{"formula": "monoclinic NbWVC3", "sg": "Cm", "xc": "PBEsol", "lowest zone-center optical phonon frequency (negative if imaginary) [cm⁻¹]": 181.4, "electron-phonon coupling constant λ": 0.784, "electronic mean free path ℓ at room temperature [nm]": 2.366}
{"formula": "orthorhombic Al3GaC2O2", "sg": "Fmm2", "case": "+1.6% strain along the [010] axis, no transverse cell relaxation", "xc": "PBEsol", "remark": "doubtful", "mean electronic dielectric constant ε_∞": 5.892, "mean long-wavelength refractive index": 2.427}
{"formula": "hexagonal V4AlC2P", "sg": "P-6m2", "xc": "OFR2", "V/N [Å^3/atom]": 11.4}
{"formula": "rhombohedral Zn3InAlS6", "sg": "R3", "xc": "optB88-vdW", "direction-averaged hole mass m_h (harmonic mean) [mₑ]": 0.657}